{"formula": "bixbyite-structured Y₂O₃ (111) surface without adsorbates", "case": "etch step *Y + *OH + HCl(g) → *Y-Cl + H2O(g) (HCl turning OH into H2O; once the site has reacted with 1 HCl), simulation cell of 1.94 nm²", "xc": "r²SCAN+rVV10", "remark": "so low a frequency is only rough", "TS imag. freq. (lower limit) [cm-1]": 114}
{"formula": "amorphous SiO2 with 4.1 OH per nm²", "case": "etch step (*O)3SiF + CF2(g) → (*O)2SiF-CF2-*O (CF2 inserting into the Si-O back bond), at a site with one Si that starts bonded to F at 1.58, O at 1.60, O at 1.61 and O at 1.63 Å, whose 1.60 Å bond breaks, 1.45 nm² cell", "xc": "r²SCAN+rVV10", "remark": "one patch of a glass that a learned potential made; one site of one small amorphous model; the reference surface relaxed to a lower form; the surface is metastable, as it has a lower form; so low a frequency is only rough", "TS imag. freq. (lower limit) [cm-1]": 55}